DFT results

At the hybrid DFT (HSE06) level, Au3In3S3TeSe2 [Cm, monoclinic] shows a computed band gap of 0.00 eV.

At the DFT-PBEsol level, CsMgTlCl6 [P312] shows a shear modulus (Hill average) of 6.36 GPa, a Young's modulus (Hill average) of 16.89 GPa, an elastic constant C11 of 30.98 GPa, an elastic constant C12 of 14.94 GPa and an elastic constant C13 of 10.95 GPa.

At the HSE06+D3 level, a nanosheet of MgAu2F8 [C2/m, monoclinic] (2 layers) shows a cleavage energy of 0.28 J/m2.

According to DFT-PBEsol, the (100) surface plane of Rh4NiZn [C2/m, monoclinic] (13.0 Å film) has a surface energy of 2.04 J/m2.

At the HISS level, the (11-20) surface plane of MnFe2Ni [R-3m, rhombohedral] (3.6 Å film) shows a magnetic moment of 2.76 μB/atom.

At the vdW-DF3-opt1 level, the (100) surface plane of SiSn [C2, monoclinic] (3.8 Å film, hydrogen-capped) shows an electron affinity of 2.93 eV.

According to PET-OMat-S (machine-learned potential), a Rh dopant on a Fe site (RhFe) (next to 4 Fe and 4 Ge) in inverse Heusler Fe2CoGe (1 in 16) has a substitution energy of -0.21 eV.

At the PET-OMat-S (machine-learned potential) level, ZnCdHgS3 [Cc, monoclinic] shows a formation energy of -0.52 eV/atom.

According to HISS, the neutral F self-interstitial (F_i) in Sc2InF7 [Cmmm, orthorhombic] (30-atom cell) has a computed gap between filled and empty levels of 2.553 eV, a net spin moment of the cell of 1 μB and a largest spin moment on one atom of 0.279 μB.

According to PET-OMat-S (machine-learned potential), ZrTiCo2Ge2 [Cm, monoclinic] has an energy of mixing from TiCoGe and ZrCoGe in the P63mc structure of -3.291 meV/atom.

According to DFT (LDA), MgCoAs [Pnma, orthorhombic] (remark: doubtful: it includes the strain energy of another functional's geometry) has a formation energy of -0.43 eV/atom.

At the PET-OMAD-S+D3(BJ) (machine-learned potential) level, InSb3STe5 [Cm, monoclinic] shows a volume of 28.0 Å³/atom.

At the r2SCAN+SOC level, a neutral Ti vacancy (VTi) in Ta3WTi2C6 [P-1, triclinic] (24-atom cell, from the pure elements) (remark: doubtful: it includes the strain energy of another functional's geometry) shows a formation energy of 5.70 eV.

At the hybrid DFT (HSE06) level, the (10-10) surface plane of GdPt2In [P63/mmc, hexagonal] (3.9 Å film) (remark: doubtful) shows a spin polarisation near the Fermi level of 9.31 %.

According to hybrid DFT (HSE06), an I dopant on a Se site (ISe) (site 3 of 4) in MgZn7S4Se4 [P3m1, trigonal] (8.33% I) has a computed widest gap near the Fermi level of 2.265 eV and a computed gap between filled and empty levels of 0.000 eV.

At the r2SCAN+rVV10 level, the (010) surface plane of MgZrNi2 [Amm2, orthorhombic] (10.1 Å film) shows a density of states within about 0.2 eV of the Fermi level of 0.724 states/eV per atom.

At the PET-OMAD-S (machine-learned potential) level, Sc substituting for Zr in ZrMoSi4C6 [Pmm2] (1 in 4) shows a substitution energy of -0.07 eV.

According to hybrid DFT (HSE06), a neutral O vacancy (2-fold site) in ScAgCr2O8 [I-4m2] (36-atom cell) has a computed gap between filled and empty levels of 1.990 eV, a net spin moment of the cell of 2 μB and a largest spin moment on one atom of 0.857 μB.

At the DFT-PBEsol level, the neutral Zr self-interstitial (Zr_i) in Zr2S3 [P-31c, trigonal] (40-atom cell, Zr-rich) shows a formation energy of -1.28 eV.

At the DFT (r2SCAN) level, a neutral Mo-on-V antisite (8-fold site) in V6Mo5Ir [Immm] (24-atom cell) shows a density of states within about 0.4 eV of the Fermi level of 0.545 states/eV per atom.

According to PBEsol+DMFT, a neutral Co vacancy (VCo) in Rh2CoAl3 [P4/mmm, tetragonal] (24-atom cell) has a largest lasting moment of a d shell in the paramagnet of 0.289 μB and a largest instantaneous moment of a d shell of 1.373 μB.

At the DFT (r2SCAN) level, a Ge dopant on an O site (GeO) in Fe2O3 [R-3c, rhombohedral] (1 in 24) (remark: doubtful: it includes the strain energy of another functional's geometry) shows a substitution energy of 2.84 eV.

At the DFT (r2SCAN) level, a Se dopant on a vanadium site (Se_V) in InVO4 [Cmcm, orthorhombic] (1 in 6) (remark: doubtful) shows a computed widest gap near the Fermi level of 1.406 eV.

At the HSE12 level, Sc2VNi9 [P4/mmm, tetragonal] shows a density of states within about 0.4 eV of the Fermi level of 0.235 states/eV per atom.